Computed values

At the optB88-vdW//rev-vdW-DF2 level, the reaction Ru(C6H6)(chd)* → Ru(C6H6)* + chd* on Al/Ru-terminated RuAl(110) (chd: 1,3-cyclohexadiene) (remark: this method puts whole depositions too far uphill) shows a reaction energy (each species adsorbed separately) of -2.43 eV. At the HSE06 on r²SCAN+rVV10 geometries level, Ho-doped antipolar orthorhombic Pbca HfO2 with 6.25% Ho on the cation sites and 1.56% charge-compensating O vacancies on the O sites (σ = 0, single SQS configuration, Hf30Ho2O63) (remark: not checked against measurements) shows an energy relative to the polar Pca21 phase of -9.8 meV per formula unit. At the r²SCAN+rVV10 on rev-vdW-DF2 geometries level, an ordered monolayer of the thiol C6H6S (R-SH → RS* + H*, R = phenyl, H* on a surface anion) on bare rutile GeO2(110) (remark: this kind of calculation missed its lab check; sensitive to the slab's thickness; at one density or more, not every molecule is bonded to the surface; at one density or more, protons moved, so the layer isn't quite the equation's product) shows a packing density with the lowest energy per molecule (out of 2.8, 3.74 and 4.2) of 2.80 molecules/nm². According to r2SCAN meta-GGA, an In atom (with a share of the trapped electrons; neighbours O at 2.08, 2.10, 2.14 and 2.25 Å; nearest metal In at 2.84 Å; 4.87 Å from the defect) at interstitial H (charge -1; as a hydroxyl; nearest metals In at 2.5 Å, In at 2.5 Å, Zn at 2.5 Å, In at 2.6 Å and In at 2.7 Å) in amorphous oxide with a metal composition of In:Ga:Zn = 5:1:3 (remark: not checked against measurements; a learned potential made the glass; it may ionize in a larger cell; metals trap two of the electrons, and in HSE06 such forms are almost never as stable as charge +1; includes a lasting rearrangement of the glass; without the cell's charged background, about 0.2 eV higher per unit of positive charge; with the core hole its sign may differ) has an initial-state In 1s binding-energy shift (relative to its element's mean in the defect-free film) of -0.15 eV and an initial-state In 1s binding-energy shift (relative to the same atom without the defect) of 0.18 eV. According to DD-r²SCAN, Fe substituting for Hf (FeHf) in zircon-type HfSiO4 (N↑ − N↓ equivalent to 7 μB at q = +1 and 6 μB at q = 0, higher-lying local minimum at q = 0) (remark: the carrier changes its orbital on the way; from an extrapolated curve; such barriers missed their lab check, and real ones can be far lower) has a classical capture barrier from the configuration-coordinate curves (hole capture at charge 0) of 0.01 eV and a Marcus capture barrier (hole capture at charge 0) of 0.01 eV. At the transition-state theory on HSE06-D3(BJ)//r²SCAN+rVV10 with a CCSD(T) cluster correction level, the etch step (*Si)3SiI + HI(g) → (*Si)2SiI2 + *SiH (HI breaking the Si-Si back bond) on Si(111) with a single hydrogen atom chemisorbed on each first-layer silicon atom (computational cell spanning 1.15 nm² in the surface plane) (remark: r2SCAN+rVV10 missed its lab check on barriers) shows a log10 of the rate of crossing the barrier in s⁻¹ (from the gas at 1 Torr, per free site, 25 °C) of -32.7, a log10 of the rate of crossing the barrier in s⁻¹ (from the gas at 1 Torr, per free site, 250 °C) of -17.4, a log10 of the rate of crossing the barrier in s⁻¹ (from the gas at 1 Torr, per free site, 600 °C) of -9.2, a log10 of the rate constant of crossing the barrier in s⁻¹ (from the adsorbed state, 25 °C) of -26.2 and a log10 of the rate constant of crossing the barrier in s⁻¹ (from the adsorbed state, 250 °C) of -9.7. At the r2SCAN meta-GGA level, an O atom (bonded to 1 In and 3 Zn; 3.38 Å from the defect) at an O vacancy holding one H (charge -1; as H on metal; the missing O was bonded to 1 In, 1 Ga and 1 Zn; nearest metals Zn at 1.7 Å, Ga at 1.7 Å, In at 2.3 Å, In at 2.8 Å and Zn at 3.2 Å) in amorphous oxide with a metal composition of In:Ga:Zn = 2:1:3 (remark: such values missed their lab check; a learned potential made the glass; it may ionize in a larger cell; metals trap two of the electrons, and in HSE06 such forms are almost never as stable as charge +1) shows a quadrupole coupling C_Q of ¹⁷O of -1.64 MHz and a field-gradient asymmetry η of 0.56. At the ωB97M-V/SMD//B3LYP-D4 with 12 explicit outer waters level, [Ga(C6H12NO4)(H2O)2]2+ (solvent: water) (octahedral, singlet, ligand bound by 2 alcohol OH, 1 amine N and 1 carboxyl O, protonated at coordinated alcohol O ×2; ligand, in any protonation state: bicinate) shows a total intrinsic atomic orbital charge on the outer waters of 0.61 e. According to DD-RSH-CAM, Ni substituting for In (NiIn) in indium aluminum phosphide (InAl3P4) in P-43m (ordered alloy) has a distance from the Ni atom to its nearest neighbour, P (charge 0) of 2.39 Å, a displacement of the Ni atom from the lattice site (charge 0) of 0.02 Å, a distance from the Ni atom to its nearest neighbour, P (charge -1) of 2.40 Å and a displacement of the Ni atom from the lattice site (charge -1) of 0.09 Å. At the LDA on r²SCAN+rVV10 geometries level, a vacuum-separated Hf0.5Zr0.5O2 (001) slab containing 6 cation planes and constructed from the non-centrosymmetric orthorhombic structure (space group Pca2_1) (polar axis c, Hf and Zr in alternate planes, 1×2 cell, with 2 × (OH⁻ added on the positive face and H⁺ added on the negative face), doped with 1 La for Hf and 1 F for O per 53 Å² cell, dopants in the outermost cation layer at the polarization's negative face) (remark: the same calculation in r2SCAN+rVV10 missed its lab check; includes a lasting rearrangement of the host with the dopants in the middle; includes a rearrangement of a face with the dopants in the middle) shows a segregation energy from the film's middle (negative if favorable) of -1.838 eV per La. According to r2SCAN meta-GGA, one additional Rh atom in an H-free amorphous SiOC network with 9% C (charge state +1, averaged over the lowest-energy site in each cell) (remark: this method missed its lab check; the glass is a bond-switching model) has a distance from Rh to its nearest atom of 2.15 Å. At the r²SCAN+rVV10//rev-vdW-DF2 level, the reaction Ir(EtCp)(chd)* → Ir(EtCp)* + chd* on Ir(211) precovered with 7.7 NH per nm² (1.82 nm² cell, chd: 1,3-cyclohexadiene) (remark: the same calculation in rev-vdW-DF2 missed its lab check on clean surfaces' barriers; the barrier may be too high, as the path starts above the reactants' lowest state; it binds differently on the clean surface; the clean surface's value is doubtful) shows an energy of the transition state less that on the clean surface, both relative to the gas of 3.41 eV. At the RPBE//rev-vdW-DF2 level, the reaction Rh(MeCp)(chd)* → Rh(cyclo[CH2CHCHCHCHCH])(MeCp)* + H* on Rh(211) precovered with 7.9 NH per nm² (1.78 nm² cell, chd: 1,3-cyclohexadiene) (remark: the barrier may be too low, as DFT didn't follow the whole path; it binds differently on the clean surface; the clean surface's value is doubtful) shows an energy of the transition state less that on the clean surface, both relative to the gas of 4.82 eV. According to LDA on r²SCAN+rVV10 geometries, an unsupported (01-12) slab of corundum-type α-Al2O3 (space group R-3c) containing 8 cation layers (indexed on a 4.8 × 4.8 × 13.0 Å cell, 2×2 cell, bare, 2 Mg for Al and 1 O vacancy per 97 Å² cell, dopants in the middle layers) (remark: not checked against measurements) has a solution energy (taking up rock-salt MgO and giving off corundum) of 1.574 eV per Mg and a magnitude of the change on doping in the vacuum-level step of 0.26 eV. According to r²SCAN+rVV10, the reaction Hf* + DME(g) → Hf(DME)* (DME = 1,2-dimethoxyethane) at a top Hf atom (originally bonded to 6 F; already out on the surface, 6.3 Å from its lattice site) on surface-fluorinated monoclinic HfO2(-111) (F coverage: 18.3 atoms/nm²) (rebuilt surface structure, A_cell = 1.31 nm²) (remark: not checked against measurements; includes a rearrangement of the surface; the surface has many rebuilt forms, and lower ones may exist; the surface is metastable, as it has a lower form) has a reaction energy of the ligand's uptake of -2.61 eV. According to PBE0-D3(BJ)//ωB97X-D3(BJ), the gas-phase protolysis BCl2NH2 + NH3 → BCl(NH2)2 + HCl has a reaction enthalpy at 298 K of -14.6 kJ/mol. According to HSE06 on r²SCAN geometries, an O atom (bonded to 3 Ga at 1.89 to 1.90 Å) in non-crystalline Ga2O3 (melt-quench model no. 7, without defects) (remark: such values missed their lab check; a learned potential made the glass) has a quadrupole coupling C_Q of ¹⁷O of 5.95 MHz. According to r2SCAN meta-GGA, a C–Ca defect pair (CAl–CaAl) in alpha-Al2O3 in R-3c (charge state 0) (remark: such values missed their lab check) has an initial-state O 1s binding-energy shift from the perfect crystal (one atom 0.9 Å from the defect's centre) of 1.93 eV, an initial-state O 1s binding-energy shift from the perfect crystal (one atom 1.9 Å from the defect's centre) of 2.44 eV, an initial-state O 1s binding-energy shift from the perfect crystal (one atom 2.2 Å from the defect's centre) of -0.40 eV, an initial-state O 1s binding-energy shift from the perfect crystal (one atom 2.4 Å from the defect's centre) of -0.51 eV, an initial-state O 1s binding-energy shift from the perfect crystal (one atom 2.7 Å from the defect's centre, the lower in value of 2 sorts there) of -1.07 eV and an initial-state O 1s binding-energy shift from the perfect crystal (one atom 2.7 Å from the defect's centre, the higher in value of 2 sorts there) of 2.71 eV. At the r²SCAN on HSE06 geometries level, Cd substituting for Si (CdSi) in zinc-blende SiGe (an ordered alloy, charge -1, spin 1/2, about Cs symmetry, nucleus: Ge with 4 Si at 2.39 to 2.40 Å, 3.79 Å from the atom with the most spin) (remark: sensitive to the k-mesh) shows a net spin on the atom (in its Voronoi cell) of 0.029 electrons. At the ωB97M-V//ωB97X-D3(BJ) level, the oxidative addition reaction Ru(CH2CHCHCH2)(CO)2 + CH4 → RuH(CH2CHCHCH2)(CH3)(CO)2 in the gas phase (remark: this method missed its lab check on activation energies) shows a transition-state enthalpy at 298 K (relative to the separated reactants, singlet path, step 1 of 2) of 45.4 kJ/mol. According to ωB97M-V/SMD//B3LYP-D4, the first transition state in the aqueous cleavage of the Al-N bond of Al(OH)2(H2O)-NHAl(OH)2(H2O) (a cluster model of AlN) by two HF (3 further explicit waters, etchant at 1 mol/L, its parts already together, a path on which the metal first binds the new group; at this point: Al-F forms) has a Al-N Wiberg bond order (bond to the leaving group) of 0.46, an intrinsic atomic orbital charge on the central Al of 1.49 e, an intrinsic atomic orbital charge on the leaving N of -1.04 e and a Al-F Wiberg bond order (forming bond) of 0.14. At the ωB97M-V//ωB97X-D3(BJ) level, the gas-phase dissociation Co(CO)2(NO)(SMe2) → Co(CO)(NO)(SMe2) + CO (remark: not checked against measurements; spin-contaminated) shows a bond dissociation energy at 0 K of 1.10 eV. According to harmonic transition-state theory on rev-vdW-DF2, the dissociation of adsorbed H2 into 2 H adatoms on Mo(321) at an acetylacetonate coverage of 2.4 nm⁻² (1.67 nm² cell, acac: acetylacetonate) (remark: this method missed its lab check on clean surfaces' barriers; it may split as it lands) has a log10 of the forward rate constant in s⁻¹ (200 °C) of 13.0, a log10 of the forward rate constant in s⁻¹ (300 °C) of 13.1 and a log10 of the forward rate constant in s⁻¹ (400 °C) of 13.1. At the r²SCAN-D4/SMD//B3LYP-D4 level, the aqueous oxidation of the Si-Si bond of SiH(SiH3)F-SiH3 (a cluster model of silicon) by H2O2 with NH3 (3 further explicit waters, etchant at 1 mol/L, its parts already together, multistep oxidation) (remark: this method missed its lab check; no saddle was found, so a constrained structure stands in for it) shows a Gibbs energy of the first transition state relative to the separated reactants (Si-O forms and H transfer, 25 °C) of 34.4 kJ/mol.